Computed values

Formula  Space group  System  Theory  Remark  Result
HfCo2Si2  I4/mmm  -  DFT (PBEsol)  not checked against measurements  ballistic conductance per unit area across the (001) plane 0.782 ×10¹⁵ S/m²; ballistic conductance per unit area across the (100) plane 0.521 ×10¹⁵ S/m²; ballistic conductance per unit area across the (110) plane 0.504 ×10¹⁵ S/m²; ballistic conductance per unit area across the (101) plane 0.561 ×10¹⁵ S/m²; ballistic conductance per unit area across the (111) plane 0.531 ×10¹⁵ S/m²; average Sharvin conductance per unit area over all plane orientations 0.616 ×10¹⁵ S/m²
C15 CaPt2  Fd-3m  r2SCAN structure  r2SCAN meta-GGA  -  ballistic conductance per unit area across the (001) plane 0.667 ×10¹⁵ S/m²; ballistic conductance per unit area across the (110) plane 0.686 ×10¹⁵ S/m²; ballistic conductance per unit area across the (111) plane 0.646 ×10¹⁵ S/m²
Ba$_{2}$MgIr$_{4}$Ge$_{4}$  Cmcm  r2SCAN structure, axes b < a < c  r2SCAN meta-GGA  -  ballistic conductance per unit area across the (111) plane 0.191 ×10¹⁵ S/m²
SrNi$_{2}$Sb$_{2}$  I4/mmm  r2SCAN structure  r2SCAN + SOC  -  ballistic conductance per unit area across the (001) plane 0.544 ×10¹⁵ S/m²; ballistic conductance per unit area across the (100) plane 0.495 ×10¹⁵ S/m²; ballistic conductance per unit area across the (110) plane 0.484 ×10¹⁵ S/m²; ballistic conductance per unit area across the (101) plane 0.511 ×10¹⁵ S/m²; ballistic conductance per unit area across the (111) plane 0.495 ×10¹⁵ S/m²
Y$_{2}$Rh$_{3}$Sn$_{5}$  Cmc2$_{1}$  r2SCAN structure, axes a < c < b  LAK  -  ballistic conductance per unit area across the (111) plane 0.468 ×10¹⁵ S/m²
NiAs-type platinum monobismuthide  -  r2SCAN structure  r2SCAN meta-GGA  -  ballistic conductance per unit area across the (0001) plane 0.692 ×10¹⁵ S/m²; ballistic conductance per unit area across the (10$\bar{1}$0) plane 0.800 ×10¹⁵ S/m²; ballistic conductance per unit area across the (11$\bar{2}$0) plane 0.814 ×10¹⁵ S/m²; ballistic conductance per unit area across the (10$\bar{1}$1) plane 0.761 ×10¹⁵ S/m²
Ba$_{3}$Sn$_{5}$  Cmcm  r2SCAN structure, axes b < a < c  HSE06 hybrid DFT  -  ballistic conductance per unit area across the (001) plane 0.201 ×10¹⁵ S/m²; ballistic conductance per unit area across the (100) plane 0.162 ×10¹⁵ S/m²; ballistic conductance per unit area across the (010) plane 0.189 ×10¹⁵ S/m²; ballistic conductance per unit area across the (110) plane 0.184 ×10¹⁵ S/m²; ballistic conductance per unit area across the (101) plane 0.183 ×10¹⁵ S/m²; ballistic conductance per unit area across the (011) plane 0.198 ×10¹⁵ S/m²
Au1 I1 Te2  Pmma, orthorhombic  relaxed using the r2SCAN functional, b the shortest axis and a the longest  r2SCAN meta-GGA  without dispersion, so weakly bound layers or chains may lie too far apart; its Fermi surface is small, so slight doping could change this greatly  ballistic conductance per unit area across the (001) plane 0.0270 ×10¹⁵ S/m²; ballistic conductance per unit area across the (100) plane 0.0160 ×10¹⁵ S/m²; ballistic conductance per unit area across the (010) plane 0.0424 ×10¹⁵ S/m²; ballistic conductance per unit area across the (110) plane 0.0412 ×10¹⁵ S/m²; ballistic conductance per unit area across the (101) plane 0.0263 ×10¹⁵ S/m²; ballistic conductance per unit area across the (011) plane 0.0389 ×10¹⁵ S/m²
LaPdSb2  P4/nmm  r2SCAN structure  r2SCAN + SOC  without dispersion, so weakly bound layers or chains may lie too far apart  ballistic conductance per unit area across the (001) plane 0.182 ×10¹⁵ S/m²; ballistic conductance per unit area across the (100) plane 0.464 ×10¹⁵ S/m²; ballistic conductance per unit area across the (110) plane 0.447 ×10¹⁵ S/m²; ballistic conductance per unit area across the (101) plane 0.431 ×10¹⁵ S/m²; ballistic conductance per unit area across the (111) plane 0.430 ×10¹⁵ S/m²
YNiC$_{2}$  Amm2  r2SCAN structure, axes a < b < c  DFT (PBEsol)  the lattice has imaginary phonons at 295 K in one or more functionals  ballistic conductance per unit area across the (111) plane 0.423 ×10¹⁵ S/m²
LaRe$_{2}$Si$_{2}$  Imma  r2SCAN structure, axes a < b < c  HSE06 hybrid DFT  -  ballistic conductance per unit area across the (111) plane 0.269 ×10¹⁵ S/m²
LiAg2Ge  Fm-3m  -  r2SCAN + SOC  not checked against measurements  ballistic conductance per unit area across the (001) plane 0.636 ×10¹⁵ S/m²; ballistic conductance per unit area across the (110) plane 0.631 ×10¹⁵ S/m²; ballistic conductance per unit area across the (111) plane 0.639 ×10¹⁵ S/m²; average Sharvin conductance per unit area over all plane orientations 0.635 ×10¹⁵ S/m²
Ca$_{3}$Au  Pnma  r2SCAN structure, axes c < a < b  r2SCAN + SOC  -  ballistic conductance per unit area across the (001) plane 0.283 ×10¹⁵ S/m²; ballistic conductance per unit area across the (100) plane 0.262 ×10¹⁵ S/m²; ballistic conductance per unit area across the (010) plane 0.291 ×10¹⁵ S/m²; ballistic conductance per unit area across the (110) plane 0.286 ×10¹⁵ S/m²; ballistic conductance per unit area across the (101) plane 0.266 ×10¹⁵ S/m²; ballistic conductance per unit area across the (011) plane 0.294 ×10¹⁵ S/m²
La$_{3}$Os  Pnma  r2SCAN structure, axes c < a < b  DFT (PBEsol)  -  ballistic conductance per unit area across the (111) plane 0.248 ×10¹⁵ S/m²
Ir2Si  Pnma  r2SCAN structure, axes b < a < c  r2SCAN + SOC  -  ballistic conductance per unit area across the (001) plane 0.279 ×10¹⁵ S/m²; ballistic conductance per unit area across the (100) plane 0.404 ×10¹⁵ S/m²; ballistic conductance per unit area across the (010) plane 0.433 ×10¹⁵ S/m²; ballistic conductance per unit area across the (110) plane 0.430 ×10¹⁵ S/m²; ballistic conductance per unit area across the (101) plane 0.366 ×10¹⁵ S/m²; ballistic conductance per unit area across the (011) plane 0.416 ×10¹⁵ S/m²
LaPt  Cmcm  r2SCAN structure, axes a < c < b  LAK  -  ballistic conductance per unit area across the (111) plane 0.730 ×10¹⁵ S/m²
RhGa$_{3}$  Cmcm  r2SCAN structure, axes a < c < b  r2SCAN meta-GGA  -  ballistic conductance per unit area across the (111) plane 0.418 ×10¹⁵ S/m²
hafnium diphosphide  Pnma  r2SCAN structure, axes b < a < c  r2SCAN meta-GGA  -  ballistic conductance per unit area across the (001) plane 0.0785 ×10¹⁵ S/m²; ballistic conductance per unit area across the (100) plane 0.156 ×10¹⁵ S/m²; ballistic conductance per unit area across the (010) plane 0.121 ×10¹⁵ S/m²; ballistic conductance per unit area across the (110) plane 0.134 ×10¹⁵ S/m²; ballistic conductance per unit area across the (101) plane 0.138 ×10¹⁵ S/m²; ballistic conductance per unit area across the (011) plane 0.118 ×10¹⁵ S/m²
CaPdSn  Pnma  r2SCAN structure, axes b < a < c  DFT (PBEsol)  -  ballistic conductance per unit area across the (111) plane 0.396 ×10¹⁵ S/m²
LaOs$_{2}$B$_{2}$  Fddd  r2SCAN structure, axes a < b < c  DFT (PBEsol)  -  ballistic conductance per unit area across the (111) plane 0.291 ×10¹⁵ S/m²
Ca3Ga5  Cmcm  r2SCAN structure, axes a < b < c  r2SCAN meta-GGA  -  ballistic conductance per unit area across the (111) plane 0.309 ×10¹⁵ S/m²
LaRu$_{2}$Si$_{2}$  I4/mmm  r2SCAN structure  r2SCAN meta-GGA  -  ballistic conductance per unit area across the (001) plane 0.611 ×10¹⁵ S/m²; ballistic conductance per unit area across the (100) plane 0.347 ×10¹⁵ S/m²; ballistic conductance per unit area across the (110) plane 0.365 ×10¹⁵ S/m²; ballistic conductance per unit area across the (101) plane 0.401 ×10¹⁵ S/m²; ballistic conductance per unit area across the (111) plane 0.370 ×10¹⁵ S/m²
ScBe$_{5}$  P6/mmm  r2SCAN structure  LAK  -  ballistic conductance per unit area across the (0001) plane 0.581 ×10¹⁵ S/m²; ballistic conductance per unit area across the (10$\bar{1}$0) plane 0.595 ×10¹⁵ S/m²; ballistic conductance per unit area across the (11$\bar{2}$0) plane 0.618 ×10¹⁵ S/m²; ballistic conductance per unit area across the (10$\bar{1}$1) plane 0.652 ×10¹⁵ S/m²
Pt$_{7}$Cu  Fm$\bar{3}$m  -  r2SCAN meta-GGA  not checked against measurements  ballistic conductance per unit area across the (001) plane 1.49 ×10¹⁵ S/m²; ballistic conductance per unit area across the (110) plane 1.48 ×10¹⁵ S/m²; ballistic conductance per unit area across the (111) plane 1.40 ×10¹⁵ S/m²; average Sharvin conductance per unit area over all plane orientations 1.49 ×10¹⁵ S/m²
MnP-type molybdenum monoarsenide  -  r2SCAN structure, axes b < a < c  HSE06 hybrid DFT  -  ballistic conductance per unit area across the (001) plane 0.272 ×10¹⁵ S/m²; ballistic conductance per unit area across the (100) plane 0.407 ×10¹⁵ S/m²; ballistic conductance per unit area across the (010) plane 0.370 ×10¹⁵ S/m²; ballistic conductance per unit area across the (110) plane 0.380 ×10¹⁵ S/m²; ballistic conductance per unit area across the (101) plane 0.354 ×10¹⁵ S/m²; ballistic conductance per unit area across the (011) plane 0.358 ×10¹⁵ S/m²
BaHg2Tl2  P42/mnm  r2SCAN structure  r2SCAN meta-GGA  -  ballistic conductance per unit area across the (001) plane 0.287 ×10¹⁵ S/m²; ballistic conductance per unit area across the (100) plane 0.201 ×10¹⁵ S/m²; ballistic conductance per unit area across the (110) plane 0.204 ×10¹⁵ S/m²; ballistic conductance per unit area across the (101) plane 0.281 ×10¹⁵ S/m²; ballistic conductance per unit area across the (111) plane 0.272 ×10¹⁵ S/m²
YRuB$_{2}$  Pnma  r2SCAN structure, axes b < a < c  HSE06 hybrid DFT  -  ballistic conductance per unit area across the (001) plane 0.277 ×10¹⁵ S/m²; ballistic conductance per unit area across the (100) plane 0.304 ×10¹⁵ S/m²; ballistic conductance per unit area across the (010) plane 0.323 ×10¹⁵ S/m²; ballistic conductance per unit area across the (110) plane 0.296 ×10¹⁵ S/m²; ballistic conductance per unit area across the (101) plane 0.294 ×10¹⁵ S/m²; ballistic conductance per unit area across the (011) plane 0.306 ×10¹⁵ S/m²
Sc$_{3}$NiC$_{4}$  Immm  r2SCAN structure, axes a < b < c  LAK  -  ballistic conductance per unit area across the (111) plane 0.287 ×10¹⁵ S/m²
ZrTi$_{2}$H$_{4}$  Fd$\bar{3}$m  r2SCAN structure  LAK  its Fermi surface is small, so slight doping could change this greatly  ballistic conductance per unit area across the (001) plane 0.0291 ×10¹⁵ S/m²; ballistic conductance per unit area across the (110) plane 0.0298 ×10¹⁵ S/m²; ballistic conductance per unit area across the (111) plane 0.0295 ×10¹⁵ S/m²
WAl$_{12}$  Im$\bar{3}$  r2SCAN structure  HSE06 hybrid DFT  -  ballistic conductance per unit area across the (001) plane 0.304 ×10¹⁵ S/m²; ballistic conductance per unit area across the (110) plane 0.318 ×10¹⁵ S/m²; ballistic conductance per unit area across the (111) plane 0.312 ×10¹⁵ S/m²
LuPtGe  Pnma  r2SCAN structure, axes b < a < c  r2SCAN + SOC  -  ballistic conductance per unit area across the (001) plane 0.297 ×10¹⁵ S/m²; ballistic conductance per unit area across the (100) plane 0.341 ×10¹⁵ S/m²; ballistic conductance per unit area across the (010) plane 0.550 ×10¹⁵ S/m²; ballistic conductance per unit area across the (110) plane 0.493 ×10¹⁵ S/m²; ballistic conductance per unit area across the (101) plane 0.329 ×10¹⁵ S/m²; ballistic conductance per unit area across the (011) plane 0.500 ×10¹⁵ S/m²
NiGa$_{5}$  I4/mcm  r2SCAN structure  LAK  -  ballistic conductance per unit area across the (001) plane 0.513 ×10¹⁵ S/m²; ballistic conductance per unit area across the (100) plane 0.286 ×10¹⁵ S/m²; ballistic conductance per unit area across the (110) plane 0.263 ×10¹⁵ S/m²; ballistic conductance per unit area across the (101) plane 0.391 ×10¹⁵ S/m²; ballistic conductance per unit area across the (111) plane 0.353 ×10¹⁵ S/m²